First-principles data

[HSE06] TaNiSi (space group R-3m), Ge substituting for Si, 1 in 8: density of states within about 0.4 eV of the Fermi level = 0.378 states/eV per atom
[TM] Y4SiPSe2 (space group P2/m): density of states within about 0.4 eV of the Fermi level = 0.247 states/eV per atom